First-principles data

crystal	symmetry	case	functional	result
ordered CsAuI<sub>2.5</sub>Cl<sub>0.5</sub>	I4mm	-	PBEsol	effective mass of electrons 0.16 m0
P-gold(I) bromide	-	two-dimensional crystal, 1 monolayer	PBE+D3(BJ)	electron affinity χ 3.46 eV